Simulation summary

Q: What does optB88-vdW//rev-vdW-DF2 give for the loss of one O atom from adsorbed N2O to the Ru(0001) surface, leaving N2* and O*, at a PF3 precoverage of 2.9 per nm² (1.02 nm² cell) (remark: not checked against measurements)?
A: The reaction energy E_rxn, non-interacting separate adsorbates is -3.00 eV.

Task: estimate the HSE06+D3(BJ) result for S substituting for O near the interface of amorphous HfO2 on single-layer MoS2 (5.5 Å into the amorphous HfO2 from interface 2, at a site bonded to 3 Hf) (remark: one site in one model; this method missed its lab check).
Answer: isotropic part of the 33S hyperfine tensor at the atom with the largest spin, charge state +3 47.7 MHz